DFT results

PBE0-D3(BJ) gives the gas-phase reaction Fe(iPr-amd)2 → Fe(iPr-amd) + iPr-amd (iPr-amd: N,N'-diisopropylacetamidinato) (remark: not checked against measurements; a ground state's spin is unsure) a reaction enthalpy for bond cleavage at 298 K of 405.3 kJ/mol and a ΔrS(298 K, 1 bar) of 214 J/(mol K).

PBEsol ΔSCF on r2SCAN geometries gives the Ir interstitial (Ir_i) in alpha-Al2O3 (charge -1, atom: Al with 5 O at 1.75 to 2.25 Å and 1 Ir at 2.20 Å, 2.2 Å from the defect) (remark: such values missed their lab check, which had only other elements) an Al 2p core-level shift relative to the perfect crystal of -1.29 eV.

optB88-vdW//rev-vdW-DF2 gives the reaction H2* → 2 H* on Al/Ni-terminated NiAl(110) precovered with 7.5 Cl per nm² (periodic surface cell of 0.94 square nanometres) (remark: the same calculation in rev-vdW-DF2 missed its lab check on clean surfaces' barriers) an activation energy (E_a) relative to the adsorbed reactant state of 0.12 eV, a reverse reaction barrier with respect to separately adsorbed products of 0.61 eV and an apparent activation barrier, referenced to the gas-phase reactant of 0.00 eV.

r2SCAN predicts that the anti-phase boundary on the (110) plane in indium arsenide (InAs) (F-43m) (laterally shifted from the ideal geometry, n = 2×10²⁰ cm⁻³) (remark: not checked against measurements) has a fault energy per unit area of 440 mJ/m².

ωB97M-V/SMD//B3LYP-D4 predicts that the first transition state in the aqueous cleavage of the Si-N bond of SiH3-NHSiH3 (a cluster model of hydrogen-rich nitride or polysilazane) by HF (3 further explicit waters, etchant at 1 mol/L, associative path; at this point: Si-F forms) has a Wiberg bond index (WBI) for the Si-N bond to the departing group of 0.64, an IAO partial charge of the central Si of 0.93 e, a net atomic charge of the leaving N from IAO population analysis of -0.95 e and a Wiberg bond index (WBI) for the incipient Si–F bond of 0.11.

ωB97M-V//ωB97X-D3(BJ) predicts that the gas-phase dissociative ionization e⁻ + CClBr2 → CBr2 + Cl⁺ + 2 e⁻ (remark: not checked against measurements) has a thermochemical threshold at 0 K of 15.95 eV.

PBEsol ΔSCF on r2SCAN+rVV10 geometries predicts that a surface Ru atom (bonded to 6 Al and 4 Ru, and to N of the adsorbate; 0.1 Å above the adsorbate-free surface's top heavy atom) beside intact adsorbed aniline on clean (110)-oriented RuAl surface (coverage = 1.00/nm2) (remark: its lab check passed, but had no case like this; its calibration, in a metal, may not carry over) has a Ru 3d5/2 core-electron binding energy (CEBE) from E_F on a scale anchored to one measured line of 278.81 eV.

PBE0-D3(BJ) on r2SCAN+rVV10 geometries gives the reaction Al-O + H2O → Al-OH + H-O of one molecule with one Al-O bond in HfAl2O5 (amorphous) (average of 2 typical bonds) (remark: barely checked against measurements; a learned potential made the glass; probably about 0.2 eV too low, to judge by coupled cluster on molecules; the search is unsure in glasses with a metal; many such bonds gave no path; the molecule may have easier ways to react; at some sites the attacked bond doesn't fully break; at some sites a higher saddle may lie on the way; at some sites it includes a lasting rearrangement of the glass) an energy of the transition state with respect to the separated reactants (free molecule and glass) of 1.40 eV.

r2SCAN+rVV10 gives a lone Rh ad-atom directly on TaC(100), with no layer in between (not reacted with the substrate) (remark: this method missed its lab check) an E_b = E_slab + E_atom − E_slab+atom of 4.73 eV.

r2SCAN predicts that the Si vacancy on Pd-terminated Fe2P-type Pd2Si(10-11) (ideal cut, lowest-energy termination) (remark: not checked against measurements; a lower path may exist; a lower form of the defect may exist; the crystal distorts easily, so it may depend on the cell) has a TS imaginary frequency, magnitude, [010] direction of 2.6 THz.

ωB97M-V//ωB97X-D3(BJ) predicts that the gas-phase dissociation MoCl3(NMe2)⁻ → MoCl3 + NMe2⁻ (remark: not checked against measurements) has a reaction energy for dissociation at 0 K of 4.57 eV.

rev-vdW-DF2//r2SCAN+rVV10 predicts that the etch step (*O)Si(OH)3 + HF(g) → *OH + SiF(OH)3(g) (HF breaking the last Si-O back bond; once the site has reacted with 2 H2O) on α-cristobalite SiO2(101) surface with 4.9 single silanols/nm² (lateral cell size: 1.63 nm²) (remark: not checked against measurements) has an energy of adsorption before reaction (negative = favourable) of -0.71 eV, an E(separated products) − E(separated reactants) of 0.31 eV, a reaction energy from separated reactants to separated products at the most favorable site found of 0.21 eV, a reaction energy from separated reactants to adsorbed products of -0.82 eV and a desorption energy of the gas-phase product of 1.14 eV.